Calculated properties

ordered Sn0.625Ge0.375O (P4mm, #99) (-0.75% isotropic strain within the (001) plane) was studied in HSE06@PBE, where its computed minimum vertical band gap equals 1.327 eV.

CSi5 (R32, #155) was studied in GFN1-xTB (tight binding), where its atomic volume equals 17.6 Å³ per atom.